Computed values

Formula, Symmetry, Case, Functional, Remark, Result
TaGeC2, P63mc, -, PBEsol, -, density of states within about 0.2 eV of the Fermi level 0.293 states/eV per atom
AsRuO3, R3m, -, PBE, -, computed band gap 0.00 eV
hexagonal Ti2Nb3N5, P-6m2, -, PBE, doubtful: it includes the strain energy of another functional's geometry, formation energy -1.47 eV per atom
TiSnSe4, -, "sheet, +1.5% in-plane biaxial strain", LDA, -, work function 5.88 eV